{"compound": "chalcopyrite zinc silicon diphosphide", "system": "(110)-plane biaxial strain: -2.4%", "method": "PET-OMat-S (machine-learned potential)", "volume [Å3/atom]": 18.7}
{"compound": "ordered Cd0.25Zn0.75S", "space_group": "P-4m2, no. 115", "method": "MACE-MPA-0 (machine-learned potential)", "volume [Å3/atom]": 21.6}
{"compound": "Ba2Pb4HfO8", "space_group": "I4/mmm", "system": "at 9 GPa", "method": "DFT-r2SCAN", "volume [Å3/atom]": 17.4}
{"compound": "cesium bromodichloride", "space_group": "P63/mmc, no. 194", "method": "DFT-PBEsol", "volume [Å3/atom]": 49.2}